A neutral In vacancy in InGaAsP (R3m) was studied in DFT-r2SCAN, where its ΔM_tot per vacancy equals 1.91 μB.